Computed values

PdCo (R-3m) by DFT (PBE) (remark: not the ground state) → formation energy 0.15 eV per atom
RuGe (#194), optimized from the NiAs prototype by DFT (PBE) → formation energy -0.11 eV per atom
Sc4Y3N7 (#166), 14% unlike-species pairs, R-3m ordering by SCAN (remark: doubtful: it includes the strain energy of another functional's geometry) → formation energy -2.09 eV per atom
SrPbHfZrO6 (R3m) by DFT (PBE) → formation energy -2.93 eV per atom
AlLaSc2O6 (#146) by DFT-LDA (remark: doubtful: it includes the strain energy of another functional's geometry) → formation energy -3.61 eV per atom
Fe2CoPt (R3m) by r2SCAN meta-GGA (remark: doubtful: it includes the strain energy of another functional's geometry) → formation energy -0.06 eV per atom
ZnCa2F6 (#71) by SevenNet-0 (machine-learned potential) → formation energy -3.30 eV per atom
Ag3LiPd2H4 (#38) by r2SCAN meta-GGA (remark: doubtful: it includes the strain energy of another functional's geometry) → formation energy -0.05 eV per atom